| crystal | symmetry | theory | result |
|---|---|---|---|
| monoclinic ZrTiPd<sub>2</sub>Sn<sub>2</sub> intermetallic | Pm, monoclinic | r²SCAN | electron density of states mass 1.8 m_e; effective density of conduction states at 300 K 6.1e+19 per cm³; distance to the next conduction band 0.00 eV; hole mass 1.0 m_e; hole density of states mass 3.2 m_e; effective density of valence states at 300 K 1.4e+20 per cm³ |
| NaTlPtO4 | Imma | r²SCAN | electron density of states mass 0.63 m_e; effective density of conduction states at 300 K 1.3e+19 per cm³; distance to the next conduction band 0.88 eV; hole mass 1.7 m_e; hole density of states mass 2.2 m_e; effective density of valence states at 300 K 8.1e+19 per cm³ |
| monoclinic KHC<sub>5</sub>O<sub>4</sub>S<sub>2</sub> | P2<sub>1</sub>/c, monoclinic | r²SCAN+rVV10 | electron density of states mass 5.6 m_e; effective density of conduction states at 300 K 3.3e+20 per cm³; distance to the next conduction band 0.00 eV; hole mass 13 m_e; hole density of states mass 10 m_e; effective density of valence states at 300 K 8e+20 per cm³ |
| tetragonal YbCmV<sub>2</sub>O<sub>8</sub> | I-4m2, tetragonal | r²SCAN | electron density of states mass 27 m_e; effective density of conduction states at 300 K 3.6e+21 per cm³; distance to the next conduction band of its spin 2.23 eV; distance to the conduction bottom of the other spin 2.34 eV; hole mass 11 m_e; hole density of states mass 10 m_e |
| monoclinic FeKO<sub>9</sub>S<sub>2</sub> | P2<sub>1</sub>/m, monoclinic | r²SCAN+U | electron density of states mass 14 m_e; effective density of conduction states at 300 K 1.3e+21 per cm³; distance to the next conduction band of its spin 0.00 eV; hole mass 9.3 m_e; hole density of states mass 9.5 m_e; effective density of valence states at 300 K 7.3e+20 per cm³ |
| monoclinic B<sub>3</sub>H<sub>4</sub>Na<sub>3</sub>O<sub>8</sub> | Cc, monoclinic | r²SCAN | electron density of states mass 0.55 m_e; effective density of conduction states at 300 K 1e+19 per cm³; distance to the next conduction band 2.12 eV; hole mass 14 m_e; hole density of states mass 16 m_e; effective density of valence states at 300 K 1.5e+21 per cm³ |
| monoclinic AsCrO<sub>5</sub>Sr | C2/c, monoclinic | r²SCAN+U | electron density of states mass 2.0 m_e; effective density of conduction states at 300 K 7.3e+19 per cm³; distance to the next conduction band of its spin 0.17 eV; hole mass 3.4 m_e; hole density of states mass 9.4 m_e; effective density of valence states at 300 K 7.2e+20 per cm³ |
| rhombohedral BiCmTe<sub>3</sub> | R3m, rhombohedral | r²SCAN+rVV10 | electron density of states mass 0.89 m_e; effective density of conduction states at 300 K 2.1e+19 per cm³; distance to the next conduction band of its spin 0.22 eV; distance to the conduction bottom of the other spin 0.03 eV; hole mass 0.68 m_e; hole density of states mass 1.5 m_e |
| ZnInON | Pca21 | r²SCAN | electron density of states mass 0.085 m_e; effective density of conduction states at 300 K 6.2e+17 per cm³; distance to the next conduction band 3.30 eV; hole mass 2.1 m_e; hole density of states mass 3.3 m_e; effective density of valence states at 300 K 1.5e+20 per cm³ |
| Na2NiSeS | Cmc21 | r²SCAN | electron density of states mass 3.4 m_e; effective density of conduction states at 300 K 1.5e+20 per cm³; distance to the next conduction band 0.08 eV; hole mass 2.9 m_e; hole density of states mass 4.0 m_e; effective density of valence states at 300 K 2e+20 per cm³ |
| monoclinic sodium chromium vanadium oxide Na<sub>4</sub>CrV<sub>3</sub>O<sub>8</sub> | C2/m, monoclinic | r²SCAN+U | electron density of states mass 1.8 m_e; effective density of conduction states at 300 K 6.3e+19 per cm³; distance to the next conduction band of its spin 0.43 eV; distance to the conduction bottom of the other spin 0.23 eV; hole mass 3.5 m_e; hole density of states mass 3.1 m_e |
| rhombohedral C<sub>4</sub>MgO<sub>12</sub>Zn<sub>3</sub> | R-3, rhombohedral | r²SCAN | electron density of states mass 0.99 m_e; effective density of conduction states at 300 K 2.5e+19 per cm³; distance to the next conduction band 0.09 eV; hole mass 3.3 m_e; hole density of states mass 13 m_e; effective density of valence states at 300 K 1.1e+21 per cm³ |
| tetragonal iron germanide Fe<sub>2</sub>Ge<sub>3</sub> | P-4c2, tetragonal | r²SCAN | electron density of states mass 2.3 m_e; effective density of conduction states at 300 K 8.9e+19 per cm³; distance to the next conduction band of its spin 0.19 eV; distance to the conduction bottom of the other spin 0.03 eV; hole mass 1.5 m_e; hole density of states mass 3.5 m_e |
| triclinic CoO<sub>8</sub>P<sub>2</sub>Sb | P-1, triclinic | r²SCAN+U | electron density of states mass 1.3 m_e; effective density of conduction states at 300 K 3.6e+19 per cm³; distance to the next conduction band of its spin 0.40 eV; distance to the conduction bottom of the other spin 0.02 eV; hole mass 15 m_e; hole density of states mass 11 m_e |
| triclinic C<sub>16</sub>H<sub>11</sub>OCl | P1, triclinic | r²SCAN+rVV10 | electron density of states mass 8.7 m_e; effective density of conduction states at 300 K 6.4e+20 per cm³; distance to the next conduction band 1.49 eV; hole mass 3.8 m_e; hole density of states mass 3.2 m_e; effective density of valence states at 300 K 1.4e+20 per cm³ |
| RaCuTe2O7 | Ama2 | r²SCAN | electron density of states mass 4.0 m_e; effective density of conduction states at 300 K 2e+20 per cm³; distance to the next conduction band of its spin 0.01 eV; hole mass 6.9 m_e; hole density of states mass 8.5 m_e; effective density of valence states at 300 K 6.3e+20 per cm³ |